First-principles data

Mo(110) (clean surface), surface Mo atom (bonded to 10 Mo, and to Cl of the adsorbate; level with the adsorbate-free surface's top heavy atom; one of 8 alike) beside the adsorbed product of the step MoCl3* → MoCl2* + Cl* (earlier: MoCl5 dissociates at its bond to Cl, then the fragment gives Cl to the face), coverage = 0.89/nm2
functional: r²SCAN+rVV10
remark: the product may have lower forms
shortest bond length Mo-Mo: 2.65 Å
longest bond length Mo-Mo: 3.15 Å
bond length Mo-Cl (to the adsorbate): 2.58 Å